DFT-r2SCAN predicts that a (010)-cut slab of IIn (≈12 Å thick, In → Tl substitution at the outermost In sites) has an E_vac − E_CBM of 2.6 eV.
DFT-PBE predicts that tetragonal Al₄Ba (I4/mmm) (remark: doubtful: it includes the strain energy of another functional's geometry) has an enthalpy of formation of -0.3 eV per atom. When Al4Ba (I4/mmm) is measured, the formation enthalpy is -28 kcal/mol, or -0.243 eV/atom (298 K).
DFT-PBE predicts that the neutral Al vacancy (3-fold site) in rhombohedral Al₄Ni (R-3m) (35-site supercell, μ_Al at the Al-rich limit) has an energy of formation of 1.5 eV.
DFT-PBE predicts that tetragonal As₂BaCr₂ (I4/mmm) (remark: not the ground state; doubtful: it includes the strain energy of another functional's geometry) has an enthalpy of formation of -0.5 eV per atom.
DFT-PBE predicts that a (101)-oriented surface of tetragonal Bi₂O₂Te (I4/mmm) (slab thickness = 11.3 Å) has a VBM depth below vacuum of 3.9 eV.
PET-OMat-S (machine-learned potential) gives a (001)-oriented surface of orthorhombic PdSn₄ (Ccce) (slab thickness = 6.5 Å) a surface formation energy of 0.5 J m⁻².
WC predicts that SnBiSbTe4 (R3m) (remark: doubtful: the gap is so narrow that the bands may be inverted) has a direction-averaged hole mass m_h (harmonic mean) of 0.062 m0.
DFT-r2SCAN gives rhombohedral HgTe₂Zn (R3m) a mean atomic volume of 32 Å³ per atom.